Calculations on NbCoAs (niobium cobalt arsenide) (space group No. 62) (compare: mixture) with PBE against the same mixture yield an energy above the competing phase assemblage with the Perdew-Burke-Ernzerhof functional of -63 meV/atom. Calculations on U2ONS2 (space group No. 115) (compare: mixture) with PBE against the same mixture yield an energy above the competing phase assemblage with the Perdew-Burke-Ernzerhof functional of 11 meV/atom. With PBE against the same mixture, we obtain for Mn5Si3-type Zr5Si3 (space group No. 193) (compare: mixture) an energy above the competing phase assemblage with the Perdew-Burke-Ernzerhof functional of 24 meV/atom. With PBE against the same mixture, we obtain for Cs2ThBr6 (cesium thorium bromide) (space group No. 225) (compare: mixture) an energy above the competing phase assemblage with the Perdew-Burke-Ernzerhof functional of -110 meV/atom. Calculations on Ta11W3Pt2Se2 (tantalum tungsten platinum selenide) (space group No. 99) (compare: mixture) with PBE against the same mixture yield an energy above the competing phase assemblage with the Perdew-Burke-Ernzerhof functional of 49 meV/atom. Calculations on LaWO3N (space group No. 9) (compare: mixture) with PBE against the same mixture yield an energy above the competing phase assemblage with the Perdew-Burke-Ernzerhof functional of 28 meV/atom. With PBE against the same mixture, we obtain for NaLi2Cl3 (sodium lithium chloride) (space group No. 136) (compare: mixture) an energy above the competing phase assemblage with the Perdew-Burke-Ernzerhof functional of 11 meV/atom. With PBE against the same mixture, we obtain for PdCuSn intermetallic (space group No. 194) (compare: mixture) an energy above the competing phase assemblage with the Perdew-Burke-Ernzerhof functional of 146 meV/atom. With PBE against the same mixture, we obtain for CaIr4Zn2Ge2 (space group I4/mmm) (compare: mixture) an energy above the competing phase assemblage with the Perdew-Burke-Ernzerhof functional of 44 meV/atom. With PBE against the same mixture, we obtain for ZnSc2Se4 (zinc scandium selenide) (space group No. 227) (compare: mixture) an energy above the competing phase assemblage with the Perdew-Burke-Ernzerhof functional of 20 meV/atom. With PBE against the same mixture, we obtain for W2Te3Se (space group No. 160) (compare: mixture) an energy above the competing phase assemblage with the Perdew-Burke-Ernzerhof functional of 30 meV/atom.